Simulation summary

compound & symmetry & functional & largest spin moment on one atom [μB] \\
\hline
CoCr2As2O10 & #14 & PBE+U & 2.750 \\
Rb2Pd3MnO6 & R-3m & DFT-r2SCAN & 2.960 \\